| crystal | space group | method | result |
|---|---|---|---|
| Au8Al2Ge | No. 12 | r²SCAN | intraband plasma frequency 5.29 eV; rms electron group velocity at EF 8.52 ×10⁵ m/s; interconnect figure of merit ρλ 16.0 ×10⁻¹⁶ Ω m²; lowest plasma frequency ωp 4.93 eV; highest plasma frequency ωp in any direction 5.71 eV; ρλ product along the best axis 14.2 ×10⁻¹⁶ Ω m² |
| BaZn2SnBi | No. 129 | r2SCAN+rVV10 | intraband plasma frequency 4.54 eV; rms electron group velocity at EF 9.57 ×10⁵ m/s; interconnect figure of merit ρλ 25.9 ×10⁻¹⁶ Ω m²; lowest plasma frequency ωp 1.36 eV; highest plasma frequency ωp in any direction 5.48 eV; ρλ product along the best axis 18.2 ×10⁻¹⁶ Ω m² |
| Ca2Zn7In | P-4m2 | r²SCAN | intraband plasma frequency 6.41 eV; rms electron group velocity at EF 8.64 ×10⁵ m/s; interconnect figure of merit ρλ 10.8 ×10⁻¹⁶ Ω m²; lowest plasma frequency ωp 5.84 eV; highest plasma frequency ωp in any direction 6.68 eV; ρλ product along the best axis 9.64 ×10⁻¹⁶ Ω m² |
| SrMg2Cu2Sn2 | No. 166 | r²SCAN | intraband plasma frequency 3.96 eV; rms electron group velocity at EF 7.67 ×10⁵ m/s; interconnect figure of merit ρλ 24.6 ×10⁻¹⁶ Ω m²; lowest plasma frequency ωp 3.12 eV; highest plasma frequency ωp in any direction 4.32 eV; ρλ product along the best axis 20.9 ×10⁻¹⁶ Ω m² |
| VPtGa | No. 65 | r²SCAN | intraband plasma frequency 4.66 eV; rms electron group velocity at EF 5.24 ×10⁵ m/s; interconnect figure of merit ρλ 13.7 ×10⁻¹⁶ Ω m²; lowest plasma frequency ωp 3.15 eV; highest plasma frequency ωp in any direction 5.43 eV; ρλ product along the best axis 11.0 ×10⁻¹⁶ Ω m² |
| Pd5Te2 | No. 12 | r²SCAN | intraband plasma frequency 4.02 eV; rms electron group velocity at EF 4.53 ×10⁵ m/s; interconnect figure of merit ρλ 14.8 ×10⁻¹⁶ Ω m²; lowest plasma frequency ωp 3.03 eV; highest plasma frequency ωp in any direction 4.54 eV; ρλ product along the best axis 12.3 ×10⁻¹⁶ Ω m² |
| Hf2TiNi2Rh2As4 | No. 6 | r²SCAN | intraband plasma frequency 2.08 eV; rms electron group velocity at EF 2.07 ×10⁵ m/s; interconnect figure of merit ρλ 25.3 ×10⁻¹⁶ Ω m²; lowest plasma frequency ωp 1.31 eV; highest plasma frequency ωp in any direction 2.51 eV; ρλ product along the best axis 17.8 ×10⁻¹⁶ Ω m² |
| BaSrRhAs | No. 38 | r2SCAN+rVV10 | intraband plasma frequency 0.69 eV; rms electron group velocity at EF 2.43 ×10⁵ m/s; interconnect figure of merit ρλ 299 ×10⁻¹⁶ Ω m²; lowest plasma frequency ωp 0.44 eV; highest plasma frequency ωp in any direction 0.98 eV; ρλ product along the best axis 203 ×10⁻¹⁶ Ω m² |
| Sr3LaPd4 | No. 123 | r²SCAN | intraband plasma frequency 3.86 eV; rms electron group velocity at EF 6.25 ×10⁵ m/s; interconnect figure of merit ρλ 23.9 ×10⁻¹⁶ Ω m²; lowest plasma frequency ωp 3.54 eV; highest plasma frequency ωp in any direction 4.01 eV; ρλ product along the best axis 22.4 ×10⁻¹⁶ Ω m² |
| pyrite-type SiAs2 | No. 205 | r²SCAN | intraband plasma frequency 3.08 eV; rms electron group velocity at EF 6.87 ×10⁵ m/s; interconnect figure of merit ρλ 36.3 ×10⁻¹⁶ Ω m² |
| Ge3As2Te6 | No. 160 | r2SCAN+rVV10 | intraband plasma frequency 1.33 eV; rms electron group velocity at EF 4.92 ×10⁵ m/s; interconnect figure of merit ρλ 145 ×10⁻¹⁶ Ω m²; lowest plasma frequency ωp 0.86 eV; highest plasma frequency ωp in any direction 1.52 eV; ρλ product along the best axis 114 ×10⁻¹⁶ Ω m² |
| Sr2RhIr3Ge4 | No. 115 | r²SCAN | intraband plasma frequency 3.81 eV; rms electron group velocity at EF 4.89 ×10⁵ m/s; interconnect figure of merit ρλ 17.8 ×10⁻¹⁶ Ω m²; lowest plasma frequency ωp 1.81 eV; highest plasma frequency ωp in any direction 4.49 eV; ρλ product along the best axis 12.9 ×10⁻¹⁶ Ω m² |
| Cu2Au3Al2 | No. 12 | r²SCAN | intraband plasma frequency 6.77 eV; rms electron group velocity at EF 10.0 ×10⁵ m/s; interconnect figure of merit ρλ 11.5 ×10⁻¹⁶ Ω m²; lowest plasma frequency ωp 6.45 eV; highest plasma frequency ωp in any direction 6.98 eV; ρλ product along the best axis 10.5 ×10⁻¹⁶ Ω m² |
| U4C2N | R-3m | r²SCAN | intraband plasma frequency 2.97 eV; rms electron group velocity at EF 2.21 ×10⁵ m/s; interconnect figure of merit ρλ 13.0 ×10⁻¹⁶ Ω m²; lowest plasma frequency ωp 2.36 eV; highest plasma frequency ωp in any direction 3.23 eV; ρλ product along the best axis 10.9 ×10⁻¹⁶ Ω m² |
| Sr2Au5Ga3 | P-4m2 | r²SCAN | intraband plasma frequency 4.94 eV; rms electron group velocity at EF 9.12 ×10⁵ m/s; interconnect figure of merit ρλ 19.3 ×10⁻¹⁶ Ω m²; lowest plasma frequency ωp 2.58 eV; highest plasma frequency ωp in any direction 5.76 eV; ρλ product along the best axis 14.4 ×10⁻¹⁶ Ω m² |
| ScNi2Zn4 | No. 139 | r²SCAN | intraband plasma frequency 4.34 eV; rms electron group velocity at EF 4.74 ×10⁵ m/s; interconnect figure of merit ρλ 13.3 ×10⁻¹⁶ Ω m²; lowest plasma frequency ωp 3.70 eV; highest plasma frequency ωp in any direction 4.63 eV; ρλ product along the best axis 12.1 ×10⁻¹⁶ Ω m² |